| Formula | Case | Method | Remark | Result |
|---|---|---|---|---|
| SiH4 on an initially clean, non-crystalline Al2O3 surface | coverage 0.90 per nm², intact | ωB97M-V//r2SCAN+rVV10 | not checked against measurements; one small patch, and a learned potential made the glass; at best metastable, as a reacted form is lower in r2SCAN+rVV10 | adsorbate binding energy Eb (more negative = stronger binding) -0.41 eV |
| C2H6 on Al-terminated RuAl(100) | - | RPBE//rev-vdW-DF2 | the same calculation in rev-vdW-DF2 missed its lab check | adsorption energy ΔE_ads (exothermic negative) 0.08 eV; formation energy relative to CH4(g) and H2(g) 0.90 eV |
| aniline adsorbed on α-cristobalite SiO2(101) with 2.4 OSiMe3 and 2.4 OH per nm² | coverage 0.61 per nm², intact | ωB97M-V//r2SCAN+rVV10 | not checked against measurements; distant slab atoms move, so it may depend on the cell's size; one of several forms of this termination | adsorbate binding energy Eb (more negative = stronger binding) -0.90 eV |
| Co(iPr-amd)2 adsorbed on Si-terminated CoSi2(111) precovered with 16.1 Si per nm² | 1.49 nm² cell, iPr-amd: N,N'-diisopropylacetamidinate | rev-vdW-DF2 | this method missed its lab check on clean surfaces | adsorption energy ΔE_ads (exothermic negative) -1.60 eV |